Simulation summary

Task: estimate the ωB97M-V/SMD//B3LYP-D4 with no outer waters result for aqueous [Au(C3H3O4)(OH)]⁻ (linear, singlet, ligand bound by 1 carboxyl O, protonated at carboxyl O; ligand, in any protonation state: malonate).
Answer: Wiberg bond order from Au to the ligand's carboxyl O 0.31 and Wiberg bond order from Au to hydroxide 0.46